Calculated properties

We ran r²SCAN+rVV10 on Rh<sub>2</sub>BaP<sub>2</sub> (space group No. 139) and found that its magnetization M is 0.00 μB/atom.
When Bi<sub>2</sub>YK<sub>3</sub> (space group No. 186) is calculated with r²SCAN+rVV10, the magnetization M is 0.00 μB/atom.
When K2PdSe2 (space group Immm) is calculated with r²SCAN+rVV10, the magnetization M is 0.00 μB/atom.
We ran r²SCAN on ZnRe<sub>2</sub> (space group No. 194) and found that its magnetization M is 0.00 μB/atom.
When LuCuS2 (space group Pnma) is calculated with HSE06, the magnetization M is 0.00 μB/atom.
We ran r²SCAN on HgCa<sub>2</sub>Sr<sub>2</sub> (space group No. 139) and found that its magnetization M is 0.00 μB/atom.
We ran rev-vdW-DF2 on Ta<sub>3</sub>SeI<sub>7</sub> (space group No. 186) and found that its magnetization M is 0.00 μB/atom.
We ran r²SCAN on Sr<sub>4</sub>Ra (space group No. 87) and found that its magnetization M is 0.00 μB/atom.
We ran r²SCAN+rVV10 on BaGe<sub>2</sub>F (space group No. 129) and found that its magnetization M is 0.00 μB/atom.
When La<sub>6</sub>Ge<sub>2</sub>I<sub>3</sub>Br<sub>4</sub> (space group No. 12) is calculated with r²SCAN+rVV10, the magnetization M is 0.00 μB/atom.
When Cu4SiS4 (space group Pa-3) is calculated with r²SCAN, the magnetization M is 0.00 μB/atom.
When cesium lithium molybdate (space group No. 82) is calculated with r²SCAN+rVV10, the magnetization M is 0.00 μB/atom.